gas-phase oxidative addition Ru(Me-amd)2(CO) + CH3OH → RuH(Me-amd)2(CH3O)(CO), Me-amd: N,N'-dimethylacetamidinate by ωB97M-V//ωB97X-D3(BJ) (remark: this method missed its lab check on activation energies; part of the path wasn't followed, so the barrier may be higher) -> activation enthalpy at 298 K (from separated reactants, singlet path) 70.7 kJ/mol
alpha-aluminium trifluoride, Br at the F position (Br$_\text{F}$) by HSE06 (remark: the host's gap may be too narrow) -> transition level above valence band (+2/+1) 1.95 eV, transition level below conduction band (+2/+1) 8.60 eV, transition level above valence band (+1/0) 3.27 eV, transition level below conduction band (+1/0) 7.27 eV